We ran ωB97X-D3(BJ) on the gas-phase ligand exchange Co(CH2CHCH2)(CO)3 + Al(CH3)3 → Co(CH3)(CO)3 + Al(CH2CHCH2)(CH3)2 and found that its reaction entropy at 298 K and 1 bar is 25.7 J/(mol K) and its zero-point contribution to the reaction enthalpy is -0.9 kJ/mol.

We ran PBEsol on HSE06 geometries on a Zn dopant on an Al site next to a F dopant on an O site (Zn_Al–F_O) in alpha-alumina (R-3c) (charge +1, spin 1/2, about C1 symmetry, nucleus: O with 3 Al at 1.91 to 2.00 Å, with the most spin) and found that its isotropic ¹⁷O hyperfine coupling a is -21.7 MHz, its axial ¹⁷O hyperfine coupling b (A∥ = a + 2b) is -70.7 MHz, its quadrupole coupling eQVzz/h of ¹⁷O is -6.52 MHz and its net spin on the atom (in its Voronoi cell) is 0.453 electrons.